DFT results

film of Ca(100) (Fm-3m) on Ni₃P(110) (I-4) by r²SCAN+rVV10 => work of separation (WoS) 2.20 J m⁻², smallest cross-interface atomic separation 2.66 Å, Φ(film) − Φ(substrate) -2.03 eV